When the cubic CdSe(110)/monoclinic BaBiO3(10-1) interface is calculated with r2SCAN+rVV10, the work of separation is 0.803 J/m², the shortest distance across is 1.80 Å and the interface dipole is 0.307 eV.
We ran r2SCAN+rVV10 on the cubic LaS(100)/cubic CaSe(100) interface (remark: this method failed a lab check: work of separation) and found that its work of separation is 1.31 J/m².
When the tetragonal Y2BiO2(001)/cubic BaSnO3(100) interface is calculated with r2SCAN+rVV10 (remark: this method failed a lab check: work of separation), the work of separation is 3.19 J/m².
We ran r2SCAN+rVV10 on Pnma Bi2S3(100) on Pnma Sb2Se3(100) and found that its work of separation is 0.481 J/m², its shortest distance across is 3.41 Å and its interface dipole is 0.151 eV.